Calculated properties

Q: What does DFT (r2SCAN) give for Co3PtO (R-3m)?
A: The magnetic moment is 0.00 μB per atom.

Task: estimate the DFT (r2SCAN) result for monoclinic TaMoS$_{3}$ (P2$_{1}$/m, #11).
Answer: volume 17.3 Å³ per atom

Task: estimate the DFT (r2SCAN) result for tetragonal Mg$_{15}$BeO$_{16}$(103) (P4$_{2}$/nmc, #137) (remark: perhaps lowered by a distortion).
Answer: surface energy 0.74 J/m²

Task: estimate the DFT (r2SCAN) result for Y4ZrN5 (I4/m).
Answer: bulk modulus 187 GPa